DFT results

Crystal  Symmetry  Method  Minimum direct G0W0 band gap (r2SCAN starting point) [eV]  Energy difference between the lowest direct and fundamental quasiparticle gaps (G₀W₀, r²SCAN starting point) [eV]
B2O3  Pbcn  G0W0 from r2SCAN  12.29  0.24